DFT results

Formula; System; Functional; Remark; Result
Pca2₁ Hf₀.₅Zr₀.₅O₂:N (6.25% anion-site substitution, 3.12% of O sites vacant for charge compensation); stress-free, one quasi-random Hf16Zr16O58N4 cell, single domain, axis 1 the long one and 3 along the polarization as counted from fluorite; r²SCAN+rVV10; "not checked against measurements; functionals disagree widely"; piezoelectric constant e33 -0.18 C/m²
dissociative electron capture by gaseous AsOCl to give AsCl + O⁻; -; CCSD(T)//ωB97X-D3(BJ); not checked against measurements; thermochemical threshold energy at 0 K 3.84 eV
Cu substituting for Sc at the Al₃Sc(111)/Ti-terminated TiN(111) coincidence interface; substituting for Sc 1.3 Å from the interface plane, one solute atom per 0.87 nm², matched at 1:4 surface cells, rotated by 0°, TiN strained by -3.4% and -3.4%; r2SCAN meta-GGA; "not checked against measurements; an idealized interface, with no sites tried inside the TiN"; segregation energy from a substitutional site in bulk Al3Sc (negative if bound) -1.23 eV
a-HfO₂ (6.7 OH/nm²); reaction O-H* + Si(nPr)(OMe)3 → O-Si(nPr)(OMe)2* + MeOH (Si(nPr)(OMe)3 = trimethoxy(propyl)silane), 1.19 nm² cell; r²SCAN+rVV10; one patch of a glass that a learned potential made; "H-O distance at the transition state (a bond that the reaction forms) 1.19 Å; Si-O distance at the transition state (a bond that the reaction forms) 1.64 Å; O-H distance at the transition state (a bond that the reaction breaks) 1.24 Å; Si-O distance at the transition state (a bond that the reaction breaks) 1.88 Å; lower bound on the transition state's imaginary frequency 472 cm-1; zero-point correction to the transition-state energy (relative to the separated reactants) 0.02 eV"